In3Ga4AlP8 [Pm], +6.75% shear deformation between [100] and [010] by DFT (r2SCAN) → direction-averaged hole mass m_h (harmonic mean) 0.234 m_0, E(ε) − E(0) 9.978 meV atom⁻¹, shearing stress (τ) 2.124 GPa
Al4SiC4 [P63mc] by vdW-DF-cx (remark: doubtful: it includes the strain energy of another functional's geometry) → formation enthalpy -0.13 eV per atom
La3NbO7 [Pnma], (100) biaxial strain, ε_∥ = +2.4%, ε_⊥ = 0 by hybrid DFT (HSE06) → computed direct band gap 4.544 eV, direction-averaged hole mass m_h (harmonic mean) 2.900 m_0
La2Au4Zn2AlGa [C222] by DFT (r2SCAN) → V/N 21.0 Å³/atom
Rb4CuAu3O8 [Cm], at 1.5 GPa by DFT (PBEsol) → effective mass of electrons 2.19 m_0
Sr2UZnO6 [Fm-3m] by PBEsol+U → computed direct band gap 3.009 eV
Pb6STe5 [C2/m], (010) biaxial strain, ε_∥ = +2%, ε_⊥ = 0 by DFT (PBEsol) → E(ε) − E(0) 7.919 meV atom⁻¹, average in-plane stress (tensile positive) 1.990 GPa
BiSbSeTe2 [C2] by optB88-vdW → formation enthalpy -0.14 eV per atom
LaPtNiIn2 [P4/nmm] by PET-OMat-S (machine-learned potential) → formation enthalpy -0.56 eV per atom
MgZnO2 [C2/m], +3% biaxial strain in the (001) plane, other dimensions held by rigid-ion Morse (force field) → E(ε) − E(0) 20.51 meV atom⁻¹, average in-plane stress (tensile positive) 10.92 GPa
Ti2MnIn [P4/mmm] by MS-B86bl → V/N 15.9 Å³/atom
ordered CdSe0.5Te0.5 [P4/nmm] by rev-vdW-DF2 → V/N 25.8 Å³/atom
Pd5CuCd4 [P4/mmm] by DFT (PBEsol) (remark: doubtful) → electronic DOS in a window of about ±0.2 eV centered on the Fermi energy 0.267 states/eV per atom
Ti3Nb2Ru3 [Cmmm], +4.5% shear deformation between [010] and [100] by v2-sregTM → computed E_g 0.00 eV
NbW2S3Te3 [Cm], (100) biaxial strain, ε = +2.4% by rVV10 → computed E_g 0.00 eV
Na2ThSb2 [P-3m1] by DFT (PBEsol) → minimum optical phonon frequency ω_min at the Γ point (imaginary modes negative) 93.02 1/cm
CoPt5Cu4 [P4/mmm] by PET-OMat-S (machine-learned potential) → V/N 13.8 Å³/atom
FeIrAs [P-62m] by DFT-LDA → electronic DOS in a window of about ±0.2 eV centered on the Fermi energy 0.565 states/eV per atom, spin polarisation near the Fermi level -65.09 %, maximum local spin moment 2.176 Bohr magnetons
MoCo2Pt [P4/mmm] by DFT (PBEsol) → minimum optical phonon frequency ω_min at the Γ point (imaginary modes negative) -29.67 1/cm
Co6NiTa2Si2 [P3m1] by DFT (r2SCAN) → cell length a 3.930 Å, lattice parameter c 9.813 Å, volumetric mass density 10.51 g cm⁻³, average nearest-neighbour interatomic distance 2.344 Å
CuGe [Immm], at the lattice parameters of CuSi by hybrid DFT (HSE06) → computed E_g 0.00 eV
LaTiSbO6 [P312] by vdW-DF-C09 → computed E_g 2.89 eV
Zn2Sn2As3P [C2] by N12 → formation enthalpy -0.16 eV per atom
C12H14Ru [P212121] by HSE06+D3(BJ) (remark: without LO-TO splitting) → ω_max(Γ) 3234 1/cm
AuAg8 [I4/mmm] by PET-MAD-S 1.6 (machine-learned potential) → formation enthalpy -0.02 eV per atom
HfNbF6 [Fm-3m], (111) biaxial strain, ε = +1% by r2SCAN-L → computed E_g 0.00 eV
Sn6PdSe2 [P-62m] by DFT-LDA (remark: doubtful: it includes the strain energy of another functional's geometry) → formation enthalpy -0.11 eV per atom
Co6NiTa2V2 [P3m1], (0001) biaxial strain, ε = -4.5% by MACE-MPA-0 (machine-learned potential) → V/N 12.0 Å³/atom
Pb3Si3C8 [R3m] by DFT (PBEsol) → formation enthalpy 1.10 eV per atom
TaSi6CGe6 [R3m] by DFT (PBEsol) → V/N 19.8 Å³/atom
SrMnNiGe2 [F222], chemically ordered, I-4m2 by DFT (r2SCAN) → V/N 18.8 Å³/atom
Sr3Mg2Ag2Sb4 [P-3m1] by DFT (r2SCAN) → elastic-constant Debye temperature T_D 255.9 K